Calculated properties

According to PBEsol+D3(BJ), an Al_In (q = 0) center in AlGaIn₂O₆ [#187] (30-atom cell, μi = μi(pure element)) (remark: doubtful: it includes the strain energy of another functional's geometry) has a defect formation energy of -3.06 eV.